Calculated properties

[In(C3H3O4)(H2O)5]2+ (solvent: water), octahedral, singlet, ligand bound by 1 carboxyl O, protonated at carboxyl O; ligand, in any protonation state: malonate
functional: B3LYP-D4/C-PCM with no outer waters
O-H bond length of the most positive H: 0.974 Å
zero-point energy: 501.2 kJ/mol
coordination number of In: 6

[Ni(SO4)2(H2O)4]²⁻ dissolved in water, octahedral, triplet, ligand bound by 2 sulfuryl O; ligand, in any protonation state: sulfate
functional: B3LYP-D4/C-PCM with no outer waters
O-H bond length of the most positive H: 0.970 Å
zero-point energy: 356.9 kJ/mol
coordination number of Ni: 6

[InCl(OH)(H2O)4]⁺(aq), octahedral, singlet
functional: B3LYP-D4/C-PCM with no outer waters
O-H bond length of the most positive H: 0.973 Å
zero-point energy: 292.4 kJ/mol
coordination number of In: 6

aqueous [Pb(HO2)(OH)(H2O)2], distorted seesaw, singlet, ligand bound by 1 O, protonated at O; ligand, in any protonation state: peroxide
functional: B3LYP-D4/C-PCM with no outer waters
O-H bond length of the most positive H: 0.971 Å
zero-point energy: 199.7 kJ/mol
coordination number of Pb: 4